First-principles data

1. InGaZnO4 [P2/m], Re on Ga's site, Ga and Zn ordered in rows, charge +2, spin 1, about Cs symmetry, nucleus: Re with 5 O at 1.81 to 2.10 Å, part of the defect and with the most spin: PBEsol on HSE06 geometries (remark: transition-metal guests' couplings missed their lab check; the orbital term is left out, and may be large) anisotropic ¹⁸⁷Re hyperfine constant b (A∥ = a + 2b) 108 MHz